Computed values

[r²SCAN] CrMnCoGa in F-43m: log moment slope with log volume = 0.96, hydrostatic bulk modulus = 124 GPa
[r²SCAN] Zr3FeAl3Sn2 in P-62m: log moment slope with log volume = 3.09, hydrostatic bulk modulus = 108 GPa
[r²SCAN] Ti2Ta4W3 in P-3m1: log moment slope with log volume = 4.29, hydrostatic bulk modulus = 210 GPa
[r²SCAN] Y2FeCoAl4 in Amm2: log moment slope with log volume = 0.97, hydrostatic bulk modulus = 87.6 GPa
[r²SCAN] CaFeNiAs2 in I-4m2: log moment slope with log volume = 0.71, hydrostatic bulk modulus = 57.2 GPa
[r²SCAN] CoRhPd in Cmcm: log moment slope with log volume = 0.49, hydrostatic bulk modulus = 205 GPa
[r²SCAN] Ba4Al3Si in Pmm2: log moment slope with log volume = 0.21, hydrostatic bulk modulus = 24.4 GPa
[r²SCAN] Mg3ZrAg2 in P4/mmm: log moment slope with log volume = 1.16, hydrostatic bulk modulus = 69.8 GPa
[r²SCAN] V3Ru3Si2 in R3m: log moment slope with log volume = 3.53, hydrostatic bulk modulus = 254 GPa
[r²SCAN] FeGa4Al in I4/mcm: log moment slope with log volume = 1.71, hydrostatic bulk modulus = 87.7 GPa
[r²SCAN+rVV10] BaFeSi in Cmcm: log moment slope with log volume = 0.29, hydrostatic bulk modulus = 18.5 GPa
[r²SCAN] YSc3O in P2_1/c: log moment slope with log volume = -0.69, hydrostatic bulk modulus = 67.7 GPa
[r²SCAN] Zr3Au4Ga2 in C2/m: log moment slope with log volume = 6.50, hydrostatic bulk modulus = 135 GPa
[r²SCAN] TaCo3Ga2 in P-3m1: log moment slope with log volume = 1.39, hydrostatic bulk modulus = 203 GPa
[r²SCAN] Mn3Ni4Sn in R-3m: log moment slope with log volume = 0.41, hydrostatic bulk modulus = 149 GPa
[r²SCAN] KO2 in Immm: log moment slope with log volume = 0.05, hydrostatic bulk modulus = 26.9 GPa